With DFT-r2SCAN, we obtain for Hf2ZrN4 in No. 63 an average second-order on-site IFC of Hf atoms of 305 N/m, an average second-order on-site IFC of Zr atoms of 252 N/m and an average second-order on-site IFC of N atoms of 227 N/m.
Calculations on holes in LuBiO3 in R3c with r²SCAN+SOC yield a thermoelectric power at 900 K and a carrier density of 1e+18 cm⁻³ of 868 μV/K, a thermoelectric power at 900 K and a carrier density of 1e+19 cm⁻³ of 669 μV/K, a thermoelectric power at 900 K and a carrier density of 1e+20 cm⁻³ of 471 μV/K and a thermoelectric power at 900 K and a carrier density of 1e+21 cm⁻³ of 271 μV/K.
Calculations on KCuZrSe3 in Cmcm with HSE06+SOC yield an intrinsic charge-carrier density (ni, 600 K) of 9.5e+15 cm⁻³ and an intrinsic charge-carrier density (ni, 900 K) of 4e+17 cm⁻³.
Calculations on La3Ta2N5Se2 in No. 139 with HSE06+SOC yield a σa/τ (undoped, 600 K) of 0.0079 ×10¹⁸ per Ω m s, a σa/τ (undoped, 900 K) of 0.13 ×10¹⁸ per Ω m s, a relaxation-time-normalized electrical conductivity of the undoped crystal parallel to the c axis at 600 K of 0.00044 ×10¹⁸ per Ω m s and a relaxation-time-normalized electrical conductivity of the undoped crystal parallel to the c axis at 900 K of 0.0081 ×10¹⁸ per Ω m s.
With HSE06+SOC, we obtain for electrons in Sr7Sn(BO3)6 in R-3 a thermoelectric power at 900 K and a carrier density of 1e+18 cm⁻³ of -574 μV/K, a thermoelectric power at 900 K and a carrier density of 1e+19 cm⁻³ of -376 μV/K, a thermoelectric power at 900 K and a carrier density of 1e+20 cm⁻³ of -188 μV/K and a thermoelectric power at 900 K and a carrier density of 1e+21 cm⁻³ of -39 μV/K.
Calculations on Sr2Sn in No. 62 with HSE06+SOC yield a thermoelectric power of the undoped crystal at 300 K with density-of-states scattering of -688 μV/K, a thermoelectric power of the undoped crystal at 600 K with density-of-states scattering of -382 μV/K and a thermoelectric power of the undoped crystal at 900 K with density-of-states scattering of -261 μV/K.
Calculations on BaAs2O6 in P63/mcm with DFT-r2SCAN yield a first moment of the normalized barium partial phonon density of states of 105 cm-1, a first moment of the normalized arsenic partial phonon density of states of 316 cm-1 and a first moment of the normalized oxygen partial phonon density of states of 496 cm-1.
With DFT-r2SCAN, we obtain for K3V(O2)4 in I-42m a root-mean-square displacement of K along one axis at 0 K of 0.067 Å, a root-mean-square displacement of V along one axis at 0 K of 0.041 Å and a root-mean-square displacement of O along one axis at 0 K of 0.068 Å.
With DFT-r2SCAN, we obtain for Bi2MgHfO6 in R3 (at 300 K) a lattice thermal conductivity κL of 2.5 W m-1 K-1, an isotopically pure lattice thermal conductivity of 2.5 W m-1 K-1, a lattice thermal conductivity of a polycrystal with 100 nm grains of 1.8 W m-1 K-1, a phonon thermal diffusivity Dph of 1.0 mm²/s, a constant-volume volumetric heat capacity ρc_v of 2.50 MJ/(m³ K) and a heat-capacity-weighted anharmonic linewidth (% of frequency) of 5.0.
Calculations on electrons in the conduction band of LaCuZnP2 in No. 156 with HSE06+SOC yield a thermoelectric power at 900 K and a carrier density of 1e+18 cm⁻³ of -73 μV/K, a thermoelectric power at 900 K and a carrier density of 1e+19 cm⁻³ of -299 μV/K, a thermoelectric power at 900 K and a carrier density of 1e+20 cm⁻³ of -240 μV/K and a thermoelectric power at 900 K and a carrier density of 1e+21 cm⁻³ of -100 μV/K.
Calculations on NaInGe2O6 in No. 15 (temperature: 300 K) with DFT-r2SCAN yield a median mean free path of heat carriers of 22 nm, a v_median of heat-carrying phonons of 2.9 km/s and a median τph (heat carriers) of 7.2 ps.
With HSE06+SOC, we obtain for holes in CsMo3S3 in No. 176 a thermoelectric power at 900 K and a carrier density of 1e+18 cm⁻³ of -2 μV/K, a thermoelectric power at 900 K and a carrier density of 1e+19 cm⁻³ of -2 μV/K and a thermoelectric power at 900 K and a carrier density of 1e+20 cm⁻³ of -5 μV/K.
With r²SCAN+rVV10, we obtain for Mg2Al2S5 in No. 164 (temperature: 300 K) a 50% thermal conductivity accumulation frequency at 100 nm grain size of 119 cm-1 and a 90% thermal conductivity accumulation frequency at 100 nm grain size of 207 cm-1.
With r²SCAN+SOC, we obtain for Sb2SeS2 in No. 12 (remark: The undoped crystal's own electrons and holes change the coefficient by 10 μV/K or more up to 10¹⁸ per cm³ at 900 K, and the second set's often at heavier doping and lower temperature too. Those values hang on the gap, and on giving electrons and holes the same relaxation time. r2SCAN usually makes a gap too narrow. HSE06 gives these bands a gap of 1.36 eV) a Seebeck coefficient along the most conductive principal axis at 600 K without doping of -359 μV/K, a Seebeck coefficient along the most conductive principal axis at 900 K without doping of -282 μV/K, an undoped Seebeck coefficient along the second-best conducting direction at 600 K of -177 μV/K, an undoped Seebeck coefficient along the second-best conducting direction at 900 K of -186 μV/K, a Seebeck coefficient α without doping (third most conductive axis, T = 600 K) of -577 μV/K and a Seebeck coefficient α without doping (third most conductive axis, T = 900 K) of -353 μV/K.
With r²SCAN+rVV10, we obtain for PdGeS3 in No. 12 (temperature: 600 K) a third- to second-order force ratio F3/F2 in percent at classical thermal displacements of 23, a four-phonon percentage of the total scattering rate of heat-carrying phonons of 21 and a percent of lattice heat conduction due to interband phonon tunneling of 2.
Calculations on rock-salt barium oxide in No. 225 with DFT-r2SCAN yield a Frohlich parameter (hole) of 4.7 and an electron polaron coupling constant α of 2.9.
Calculations on Sc3In3HfSe8 in No. 166 (temperature: 300 K) with r²SCAN+rVV10 yield a κL,a of 0.99 W m-1 K-1, a κL along b of 0.99 W m-1 K-1 and a κ_lat (c axis) of 0.42 W m-1 K-1.
Calculations on CuAu-ordered InAlAs2 in P-4m2 with r²SCAN+rVV10 yield a high-frequency edge of the phonon DOS of 372 cm-1, a frequency of the uppermost LO branch as q → 0 of 371 cm-1, an arithmetic mean of the phonon frequencies of 192 cm-1, a first-moment Debye temperature of 369 K, a largest phonon DOS gap of 62 cm-1 and a zero-point energy (ZPE) of 35.8 meV atom⁻¹.
With r²SCAN+SOC, we obtain for holes in zinc-blende cadmium selenide in No. 216 (remark: The undoped crystal's own electrons and holes change the coefficient by 10 μV/K or more up to 10¹⁸ per cm³ at 900 K, and the second set's often at heavier doping and lower temperature too. Those values hang on the gap, and on giving electrons and holes the same relaxation time. r2SCAN usually makes a gap too narrow. HSE06 gives these bands a gap of 1.39 eV) a thermoelectric power at 300 K and a carrier density of 1e+18 cm⁻³ of 508 μV/K, a thermoelectric power at 300 K and a carrier density of 1e+19 cm⁻³ of 312 μV/K, a thermoelectric power at 300 K and a carrier density of 1e+20 cm⁻³ of 138 μV/K and a thermoelectric power at 300 K and a carrier density of 1e+21 cm⁻³ of 49 μV/K.
Calculations on electrons in MgCN2 in R-3m with r²SCAN+SOC yield a thermoelectric power at 300 K and a carrier density of 1e+18 cm⁻³ of -597 μV/K, a thermoelectric power at 300 K and a carrier density of 1e+19 cm⁻³ of -400 μV/K, a thermoelectric power at 300 K and a carrier density of 1e+20 cm⁻³ of -209 μV/K and a thermoelectric power at 300 K and a carrier density of 1e+21 cm⁻³ of -66 μV/K.
With r²SCAN+SOC, we obtain for holes in barium tellurate in No. 14 a (S²σ/τ)_max at T = 300 K of 11 ×10¹⁰ W/(m K² s), a (S²σ/τ)_max at T = 600 K of 22 ×10¹⁰ W/(m K² s) and a (S²σ/τ)_max at T = 900 K of 23 ×10¹⁰ W/(m K² s).
Calculations on CuAuIn2Te4 in No. 121 with r²SCAN+rVV10 yield an average second-order on-site IFC of Cu atoms of 69 N/m, an average second-order on-site IFC of Au atoms of 49 N/m, an average second-order on-site IFC of In atoms of 109 N/m and an average second-order on-site IFC of Te atoms of 119 N/m.
Calculations on CaVSi2O6 in No. 15 with r²SCAN+U yield a net magnetization of 0.00 μB per atom.
Calculations on HoVO3 in No. 62 (temperature: 300 K) with r²SCAN+U yield an a-axis κph within one 100 nm crystallite of 4.3 W m-1 K-1, a κL along b in a single 100 nm grain of 4.2 W m-1 K-1 and a c-axis κph within one 100 nm crystallite of 4.0 W m-1 K-1.